Simulation summary

According to DFT-PBEsol, TaNb3 (space group P2/m) has a B_0 of 188 GPa. According to MACE-MPA-0 (machine-learned potential), PdCuGa2 (space group P4/mmm) has a B_0 of 101 GPa. According to DFT-PBEsol, TiWCN (space group Pmn21) has a B_0 of 329 GPa. According to DFT-PBEsol, As1 Ge3 Pb1 Sb3 Sr2 (space group Cm) has a B_0 of 41 GPa. At the DFT-PBEsol level, NbMoCo2 intermetallic (space group Cmmm) shows a B_0 of 252 GPa. According to PET-OMAD-S (machine-learned potential), the cadmium vanadium gallium carbide CdV4GaC2 (space group P-6m2) has a B_0 of 154 GPa. At the DFT (r2SCAN) level, Mg3RhAg2 (space group P4/mmm) shows a B_0 of 84 GPa. According to PET-MAD-S 1.6 (machine-learned potential), NbZrW intermetallic (space group Imma) has a B_0 of 147 GPa. At the hybrid DFT (HSE06) level, the titanium vanadium ruthenium silicide TiVRu2Si4 (space group P4/mmm) shows a B_0 of 218 GPa. According to SOGGA, Cu1 In2 Sb1 Se2 (space group I-4m2) has a B_0 of 56 GPa. At the DFT-PBEsol level, Hg3STe2 (space group Imm2) shows a B_0 of 47 GPa. At the PET-MAD-S 1.6 (machine-learned potential) level, Ge8 Pb3 Sn1 (space group Pmm2) shows a B_0 of 50 GPa. According to rev-vdW-DF2, I1 Ir1 Te1 (space group P3m1) has a B_0 of 35 GPa. At the PET-OMAD-S (machine-learned potential) level, RbY2TlS4 (space group P-6m2) shows a B_0 of 47 GPa. At the DFT-PBEsol level, Al4As3Sb (space group P3m1) shows a B_0 of 66 GPa. At the PET-OMat-S (machine-learned potential) level, Bi1 Mg2 Rb2 Sb1 (space group P4mm) shows a B_0 of 18 GPa. At the DFT-PBEsol level, ordered In0.25Ga0.25Al0.5Sb0.5As0.5 (space group Cm) shows a B_0 of 57 GPa. At the BEEF-vdW level, the hafnium zirconium titanium selenide HfZrTiSe6 (space group P312) shows a B_0 of 21 GPa. At the PET-OMAD-S (machine-learned potential) level, YPt2Li intermetallic (space group I4/mmm) shows a B_0 of 114 GPa. At the DFT-PBEsol level, ScNi4Cu intermetallic (space group F-43m) shows a B_0 of 178 GPa. At the hybrid DFT (HSE06) level, LaMnSi3 (space group I4mm) shows a B_0 of 106 GPa. At the DFT-PBEsol level, NiPd3Zn4As4 (space group P-43m) shows a B_0 of 121 GPa. According to MACE-MPA-0 (machine-learned potential), the yttrium ruthenium aluminum silicide YRu2AlSi (space group I4mm) has a B_0 of 122 GPa. At the DFT-PBEsol level, AuPd2 intermetallic (space group I4/mmm) shows a B_0 of 194 GPa. According to MACE-MPA-0 (machine-learned potential), the iridium silicide Ir2Si (space group Fm-3m) has a B_0 of 227 GPa. At the DFT-PBEsol level, ScTi intermetallic (space group P-6m2) (1/1 SL) shows a B_0 of 82 GPa. According to EAM (force field), Ta2FeCoCu4 intermetallic (space group Cmmm) has a B_0 of 158 GPa. At the DFT-PBEsol level, the lutetium oxide Lu4O (space group Pm-3m) shows a B_0 of 74 GPa. At the DFT-PBEsol level, Cd3HgSSe3 (space group Pm) shows a B_0 of 54 GPa. At the hybrid DFT (HSE06) level, BaMgGaSn2 intermetallic (space group I-4m2) shows a B_0 of 39 GPa. According to PET-OMat-S (machine-learned potential), Au2NiGa (space group P4/mmm) has a B_0 of 137 GPa. According to DFT (r2SCAN), HfSH2 (space group R3m) has a B_0 of 131 GPa.